Calculated properties

Crystal & System & Theory & Remark & d_min(Al–F) [angstrom] & Mean bond-vector change far from the dopant atoms [angstrom] \\
\hline
free-standing (101) slab of tetragonal (P42/nmc) ZrO2 with 6 cation layers & indexed on a 3.6 × 3.6 × 5.2 Å cell, bare, doped with 1 Al for Zr and 1 F for O per 45 Å² cell, dopants in the middle layers & r²SCAN+rVV10 & not checked against measurements & 1.89 & 0.10 \\
a free-standing (101) film of 6 cation layers cut from anatase (I41/amd) TiO2 & 2×1 cell, bare, doped with 1 Al for Ti and 1 F for O per 39 Å² cell, dopants in the middle layers & r²SCAN+rVV10 & not checked against measurements & 1.88 & 0.01 \\
a free-standing (100) film of 6 cation layers cut from polar orthorhombic (Pca21) HfO2 & polar axis c, 1×2 cell, bare, doped with 1 Al for Hf and 1 F for O per 51 Å² cell, dopants in the middle layers & r²SCAN+rVV10 & not checked against measurements; the doped film is only metastable & 1.96 & 0.14 \\